compound; space group; functional; result
Hf3SeTe5; P3m1, no. 156; LDA; density of states within about 0.2 eV of the Fermi level 0.279 states/eV per atom
CdGeAs2; P-4m2, no. 115; WC; "density of states within about 0.2 eV of the Fermi level 0.190 states/eV per atom; mean Fermi velocity 3.863 10⁵ m/s"
B2 PdAl; Pm-3m; PBEsol; "density of states within about 0.2 eV of the Fermi level 0.315 states/eV per atom; mean Fermi velocity 10.48 10⁵ m/s"
Ti4Ni5Ga; P4/mmm; HSE06; density of states within about 0.2 eV of the Fermi level 0.535 states/eV per atom